DFT results

| formula | method | shortest bond from adsorbate C to surface Rh [Å] | shortest bond from adsorbate O to surface Rh [Å] | longest C-C bond length within the adsorbate [Å] | longest C-H bond length within the adsorbate [Å] | C-O bond length within the adsorbate [Å] |
|---|---|---|---|---|---|---|
| CH<sub>2</sub>C(C)O/Rh(211) | rev-vdW-DF2 | 1.99 | 2.03 | 1.48 | 1.10 | 1.32 |